Computed values

- otherwise H-passivated Si(001)-(2×1) surface, loss peak (mostly the Si-H stretch of SiH2 bonded to two Si) in the infrared difference spectrum (after less before, reacting groups only, field normal to the surface, 20 cm-1 line width) of the step Cl* + H* → HCl(g) (with both atoms from the first of two neighbouring top atoms that aren't dimerised (SiH-Cl and SiH-H); each site atom also has an outer H), simulation cell of 2.4 nm²: r2SCAN+rVV10 (remark: not checked against measurements; this method's intensities are noisy on Si and Ge, and weak ones by twofold or more; the product may have lower forms) infrared intensity lost (per cell, as that of one line of the same height) 4.1 km/mol
- gaseous W(OH)2Cl2: ωB97M-V//ωB97X-D3(BJ) ground-state spin multiplicity 3